pristine Al(111), ordered monolayer of the carboxylic acid C13H10O2 (R-COOH → RCOO* + ½ H2, R = biphenyl-4-yl), areal density 3.63 nm⁻², 1-molecule supercell by r2SCAN+rVV10 on rev-vdW-DF2 geometries (remark: not checked against measurements; a thicker slab binds a little more weakly) -> reaction energy per molecule relative to the uncoated surface and gas-phase molecules (negative = favorable) -2.45 eV
O-terminated TiN(111) (1 ML of O on the sites of the next N layer, with H on one third of the O atoms), F atom (in CHF2; bonded to C; accepting an H bond from O; one of 2 alike) of reacted CF2 (turned into CHF2 (with H from the slab, on O)), coverage = 1.08/nm2 by RPBE ΔSCF on r2SCAN+rVV10 geometries (remark: its lab check passed, but had no case like this; an idealized termination; other products may be lower; the hole is probably overscreened in this small cell) -> F 1s core-level binding energy relative to E_F (calibrated against one experimental peak) 687.83 eV
a-In-Zn-O (cation ratio In:Zn = 2:1), Zn atom (bonded to 4 O; 3.92 Å from the defect) at interstitial H (charge -1; as H on metal; nearest metals Zn at 1.7 Å, In at 2.1 Å, In at 2.2 Å, In at 3.0 Å and In at 3.0 Å) by LAK on r2SCAN geometries (remark: such values missed their lab check; a learned potential made the glass; usually not the lowest form at this charge) -> ⁶⁷Zn quadrupolar coupling constant C_Q 22.7 MHz
reaction SiH3CH3* → CH3* + SiH3* on Ni-terminated δ-Ni2Si(100) (axes b < a < c) precovered with 5.7 CO per nm², supercell area of 1.05 nm² by r2SCAN+rVV10//rev-vdW-DF2 (remark: the same calculation in rev-vdW-DF2 missed its lab check on clean surfaces' barriers; the layer rearranges into a higher form than its reference, and a lower one may exist; only an estimate, as no saddle converged; the clean surface's value is doubtful) -> ΔE_TS relative to the clean surface (gas-phase reference for both) 1.38 eV
Si vacancy near the SiO2/Si(111) interface, Δz = 1.9 Å into Si from interface 1, site with coordination 4 (all Si) by HISS (remark: one site in one model; a metastable level in HSE06; a nearby site is lower; a lower state of another sort isn't counted; the same calculation in HSE06 missed its lab check) -> trap energy E_T − E_V for the 0/-1 transition, referenced to the Si valence band 1.25 eV
CoSi2 (space group Fm-3m, no. 225), fluorite structure, uniaxial tension along [211], all other stress components relaxed by r²SCAN (remark: past the first instability in r2SCAN) -> σ_true at 10% tensile strain 16.0 GPa, σ_true at 11.2% tensile strain 17.1 GPa, σ_true at 11.9% tensile strain 17.4 GPa, σ_true at 12.5% tensile strain 17.6 GPa, σ_true at 13.8% tensile strain 19.9 GPa, σ_true at 15% tensile strain 22.3 GPa
Re (space group P6_3/mmc, no. 194), isolated [2-1-10] wire in vacuum, 0.97 nm in diameter,, 14-atom repeat unit, axial transport at 300 K by r²SCAN (remark: not checked against measurements) -> ballistic conductance at -0.2 eV relative to the Fermi level 12.7 G₀, ballistic conductance at -0.1 eV relative to the Fermi level 12.8 G₀, ballistic conductance at +0.1 eV relative to the Fermi level 12.6 G₀, ballistic conductance at +0.2 eV relative to the Fermi level 12.6 G₀
a-In-Ga-O (cation ratio In:Ga = 1:1), O atom (neighbours Ga at 1.82 Å (which has 4 O), Ga at 2.01 Å (5 O), In at 2.16 Å (6 O), In at 2.20 Å (7 O)), pristine structure from quench run 8, 1 eV line broadening, absolute energy scale set by the measured peak of ZnO by LAK with a full core hole on r2SCAN geometries (remark: such values missed their lab check; a learned potential made the glass) -> leading-edge position of the O K-edge XAS at σ_abs = 0.25 Mb 532.68 eV, centre of gravity of the oxygen K-edge X-ray absorption spectrum over 528–548 eV 538.95 eV, E_peak (O K-edge XAS, peak 1 of 2) 534.4 eV, energy position of oxygen K-edge XANES peak 2 of 2 538.4 eV
rutile TiO2 (space group P42/mnm), F on O's site next to F on O's site, charge 0, spin 1, about C2 symmetry, nucleus: Ti with 6 O at 1.91 to 2.00 Å, 3.56 Å from the atom with the most spin, mean of 2 alike by PBEsol on HSE06 geometries -> Voronoi spin population of the atom 0.028 electrons
aqueous conversion of [Cu(C2H4NO2)(H2O)] (distorted T-shaped, singlet, ligand bound by 1 O on N and 1 carbonyl O, protonated at amide N) to [Cu(C2H4NO2)(H2O)] (linear, singlet, ligand bound by 1 amide N, protonated at O on N), ligand, in any protonation state: acetohydroxamate by r2SCAN-D4/SMD//B3LYP-D4 with no outer waters (remark: not checked against measurements) -> standard Gibbs energy change (ΔG°, 25 °C) -1.4 kJ mol⁻¹
AlAs, Se_As center, most stable geometry for each charge state by r²SCAN (remark: not checked against measurements) -> principal value of the isotropic elastic dipole tensor, P, for q = +1 and E_F = E_VBM (positive = expansive) 0.5 eV
tin incorporated on nickel sites at the Σ9 symmetric tilt GB (plane (221), rotation axis [1-10]) in CsCl-type NiAl, solute coverage 1.35 atoms/nm² by PBEsol + Landauer transport (remark: the same calculation in r2SCAN missed its lab check on pure metals' clean boundaries; a lower structure may exist; may not be converged) -> increase in resistance-area product over the clean boundary -0.010 fΩ m², specific resistance 1.05 fΩ m², mean electron reflectivity 52.9 %, Landauer conductance divided by cross-sectional area 0.5013 ×10¹⁵ S/m²
β-Si3N4(0001) with 6.0 NH2 and 6.0 NH per nm², band of the C-C stretch of CH3 bonded to C (mixed with the rock of CH3 bonded to C; the higher in wavenumber of 2 such; 2 modes per cell) at the reacting site after the step N-H* + Hf(NEtMe)4 → N-Hf(NEtMe)3* + HNEtMe, 1.5 nm² cell by rev-vdW-DF2 (remark: the product may have lower forms) -> d_avg of the bonds involved in the stretching mode 1.535 Å
rock salt GaN with Be on 8.33% of the cation sites and Hf on 8.33% of the cation sites, stress-free, one quasi-random Ga40Be4Hf4N48 cell by r2SCAN+rVV10 (remark: not checked against measurements) -> cell length a 4.246 Å
amorphous Ga-Zn oxide (Ga:Zn = 1:1), O atom (bonded to 1 Ga and 2 Zn at 1.82 to 1.95 Å) (the highest in coupling of 3 such), defect-free, quenched sample 5 by LAK on r2SCAN geometries (remark: such values missed their lab check; a learned potential made the glass) -> ¹⁷O C_Q 4.49 MHz
(100)-(2×1) Si0.5Ge0.5 with one Cl on each dimer atom, etch step (*Si)GeCl3 + Cl(g) → *Si• + GeCl4(g) (Cl• breaking the last Ge-Si back bond, from the Ge side; once the site has reacted with 2 Cl2), one Ge at the site coordinated before the step to Cl at 2.17, 2.17 and 2.17 Å and Si at 2.52 Å, 1.22 nm² simulation cell by RPBE//r2SCAN+rVV10 (remark: r2SCAN+rVV10 missed its lab check on barriers; includes the strain of a crowded layer; its electronic state is in doubt; one random arrangement of the alloy; semilocal DFT tends to lower or remove radicals' barriers) -> reverse barrier from the adsorbed products 4.93 eV
(101)-oriented alpha-cristobalite SiO2 with a silanol number of 4.9 OH/nm2 (all single silanols), reaction O-AlH2(NEtMe2)* + H2O → O-AlH(OH)(NEtMe2)* + H2 (co-reactant's ligand exchange; following O-H* + AlH3(NEtMe2) → O-AlH2(NEtMe2)* + H2; the grafted Al is bonded to one O of the surface), cell area 1.63 nm² by r2SCAN+rVV10 (remark: this method missed its lab check on barriers) -> E_act (adsorbed reactants → TS) 0.47 eV, relative energy of the TS (separated reactants = 0) -0.30 eV, reverse barrier from the adsorbed products 1.41 eV
one chlorine atom introduced into the amorphous Al60Ti40 structure, single cell, lowest-energy site, Ti neighbors at 2.42, 2.45, 2.45 and 2.50 Å, no ZPE by RPBE on rescaled r2SCAN geometries (remark: not checked against measurements; a site's energy may be too low, if the glass itself settled; a most stable site has a host atom moved to another place, and a lower one may have been missed; a learned potential made the glass) -> incorporation energy per atom at the most stable site (Cl2 gas reference) -0.17 eV
bare (110) face of In0.5Ga0.5As, surface Ga atom (bonded to 3 As, and to 2 O of the adsorbate; 2.1 Å below the adsorbate-free surface's top heavy atom) beside reacted O3 (split into O2 (on As and Ga) and O (on As and Ga)), coverage = 0.69/nm2 by HSE06 ΔSCF on r2SCAN+rVV10 geometries (remark: its lab check passed, but had no case like this; the alloy is an ordered stand-in; its calibration, in a metal, may not carry over; other products may be lower) -> BE(Ga 2p3/2) relative to E_vac of the surface prior to adsorption (single-line experimental calibration) 1122.01 eV
GaAs, Zn_Ga–As_Ga, most stable geometry for each charge state by DD-r2SCAN -> V_rel (q = -1, E_F = VBM) 10.0 Å3, V_rel (q = -1, E_F = CBM) -8.2 Å3, biaxial strain coefficient of the defect formation energy ((001) plane, tensile positive), lowest value over all orientations, charge state -1, Fermi energy at the valence-band edge -55 meV/%, (dE_f/dε_∥)_max over orientations, (001) biaxial strain, tension positive, q = -1, E_F = E_VBM -51 meV/%, minimum ∂E_form/∂ε over orientations, uniaxial tension along [110] with lateral relaxation, charge state -1, Fermi level at E_v -42 meV/%, formation energy change per unit tensile strain under [110] uniaxial stress, highest value over orientations, q = -1, E_F at the valence band maximum -8 meV/%
oxygen vacancy (V_O) in the vicinity of the GeO2/Ge(110) interface, at a depth of 5.2 Å in amorphous GeO2 from interface 1, 2-fold coordinated by Ge by HSE06 (remark: one site in one model; one charge is only metastable; this method missed its lab check) -> trap energy E_T − E_V for the +2/+1 transition, referenced to the Ge valence band -0.31 eV, trap depth below the Ge conduction band, +2/+1 transition 0.98 eV, +2/+1 trap level above the valence band edge of amorphous GeO2 2.98 eV, E_C − E_t (+2/+1, a-GeO2) 2.21 eV, trap energy E_T − E_V for the +2/0 transition, referenced to the Ge valence band -0.98 eV, trap depth below the Ge conduction band, +2/0 transition 1.65 eV
TiSi2 (space group Cmcm, no. 63), Br_i center, energetically most favorable site, Br from gaseous Br2 dislodges Si and takes its place, 6 Ti and 7 Si around Br, host Si moved off regular sites by r2SCAN+rVV10 on rescaled r2SCAN geometries (remark: not checked against measurements; the lowest interstitial has a host atom off its site, which may take a high barrier to reach) -> E_sol (no ZPE) 7.23 eV, solution energy with zero-point vibrational energy (ZPVE) evaluated at the r2SCAN level 7.25 eV
a single Ta adatom at a B step (with a triangular microfacet) of Mg(0001) by r2SCAN+rVV10 (remark: this method missed its lab check on metal adatoms; one such structure, met by chance) -> adsorption energy from the isolated gas-phase atom, surface-incorporated or rearranged configuration -5.435 eV
gaseous MoO2(NEtMe), name: (ethylmethylamido)dioxomolybdenum by CCSD(T)//ωB97X-D3(BJ) (remark: not checked against measurements) -> vertical ionization energy 8.16 eV, ionization energy (adiabatic) 7.84 eV, vertical electron affinity (VEA) 1.41 eV, adiabatic EA 1.59 eV, anion VDE 1.57 eV